According to DFT-LDA, ordered WNbGe₀.₅Si₃.₅ [No. 99] has a formation energy from the elements of -0.44 eV atom⁻¹.
According to RPA@r2SCAN, AlMo [No. 51] has a formation energy from the elements of -0.11 eV atom⁻¹.
At the SevenNet-0 (machine-learned potential) level, Al₂NiPt [No. 225] shows a formation energy from the elements of -0.84 eV atom⁻¹.
According to HSE06 hybrid DFT, Hf₄CB₃ [No. 123] (remark: doubtful: it includes the strain energy of another functional's geometry) has a formation energy from the elements of -0.56 eV atom⁻¹.
At the TPSS level, Sc4AgZn [P4/mmm] (remark: doubtful: it includes the strain energy of another functional's geometry) shows a formation energy from the elements of -0.17 eV atom⁻¹.
According to r2SCAN+D3(BJ)-ATM, LaPt3B [P4mm] has a formation energy from the elements of -0.98 eV atom⁻¹.
At the r2SCAN meta-GGA level, Ag₂IrHf [No. 123] shows a formation energy from the elements of -0.18 eV atom⁻¹.
At the DFT (PBEsol) level, VTa₃Hf₂C₆ [No. 164] shows a formation energy from the elements of -0.77 eV atom⁻¹.
At the r2SCAN meta-GGA level, In3BAsSb3 [Pm] shows a formation energy from the elements of 0.07 eV atom⁻¹.
According to DFT (PBEsol), ordered Cd₀.₇₅Hg₀.₂₅S₀.₅Te₀.₅ [No. 160] has a formation energy from the elements of -0.39 eV atom⁻¹.
According to MACE-MPA-0 (machine-learned potential), TaCo2P2 [P-3m1] has a formation energy from the elements of -0.63 eV atom⁻¹.
At the RPA@r2SCAN level, BSi2P [I-42d] shows a formation energy from the elements of -0.22 eV atom⁻¹.
According to PET-MAD-S 1.6 (machine-learned potential), Ti₅Ta₃ [No. 123] has a formation energy from the elements of 0.10 eV atom⁻¹.
According to HSE06 hybrid DFT, GaAgNiLa [No. 160] has a formation energy from the elements of -0.38 eV atom⁻¹.
According to TM, CuRuHfSi₂ [No. 119] has a formation energy from the elements of -0.63 eV atom⁻¹.
According to HSE06 hybrid DFT, In3GaN2As2 [Cm] has a formation energy from the elements of -0.05 eV atom⁻¹.